Calculated properties

Formula	Space group	Case	Theory	Remark	Result
Pt6GaGe	I-42m	+0.8% biaxial strain in the (001) plane	PBEsol	-	volume 15.0 A^3/atom
WMoS3Se	-	two-dimensional (2D) nanosheet, +1% uniaxial strain in its plane, at right angles to a shortest lattice vector	PBEsol	doubtful	valence band maximum below the vacuum level 5.90 eV
KHgN3O6	R3	-	vdW-DF-cx	-	heat of formation -0.76 eV atom⁻¹
trigonal RhSeBr	P3m1, no. 156	-	r²SCAN+rVV10	doubtful: two programs disagree under rev-vdW-DF2	c-axis length 6.040 Å
NbCu2	Immm	-	PBEsol	-	mass density 9.008 g/cc; average nearest-neighbor distance ⟨d_NN⟩ 2.602 Å; lattice parameter a 2.619 Å; b 3.928 Å; c-axis length 7.886 Å; average distance from the Cu site to its 12 nearest neighbors 2.674 Å
orthorhombic In2GaP2As	Immm, no. 71	at 20 GPa	TASK	-	DOS within ~0.2 eV of E_F 0.372 states/eV per atom
triclinic Sb4As2SeS2	P1, no. 1	P1 order	optB88-vdW	doubtful: it includes the strain energy of another functional's geometry	E − E(C2/m ordering) -6.093 meV/atom
Pu4As3P	Pm-3m	+1.5% biaxial strain in the (001) plane, other dimensions held	MGGAC	-	total magnetic moment per atom 2.46 μB per atom
CaLaYCu6	P6/mmm	-	PBEsol+U	-	DOS within ~0.4 eV of E_F 0.609 states/eV per atom
cubic IrTi7	Fm-3m, no. 225	-	vdW-DF	-	DOS within ~0.2 eV of E_F 1.828 states/eV per atom
orthorhombic ordered Zr0.5Ti1.5Ge	Fmm2, no. 42	+2.4% uniaxial strain along [100]	r2SCAN	-	volume 17.4 A^3/atom
tetragonal SrCa4Mg	P4/mmm, no. 123	-	PBEsol	-	K_0 18 GPa